DFT results

According to rev-vdW-DF2, a single Pd adatom on bare InP(110) (remark: the same calculation in r2SCAN+rVV10 missed its lab check on barriers; the adatom is metastable, as it's lower once it enters or rearranges the surface; it may sink or react before it hops; it lies within the top layers, so is no ordinary adatom) has a hopping diffusion barrier in the easiest direction of 0.180 eV and a hopping diffusion barrier in the second easiest direction of 0.940 eV.
According to r²SCAN+rVV10, Ge_1 on Ir(100) (remark: this method missed its lab check on barriers) has a hopping diffusion barrier in the easiest direction of 0.937 eV and a barrier for exchange with a surface atom of 1.483 eV.
According to DFT (PBEsol), Cl_1 on Rh(110) (remark: the same calculation in r2SCAN+rVV10 missed its lab check on barriers) has a hopping diffusion barrier in the easiest direction of 0.282 eV.
At the HSE06//r²SCAN+rVV10 level, one Mg atom adsorbed on Si(111) with each topmost Si atom capped by a single F (remark: the same calculation in r2SCAN+rVV10 missed its lab check on barriers; the program warned about an electronic state; an idealized termination) shows a hopping diffusion barrier in the easiest direction of 0.164 eV.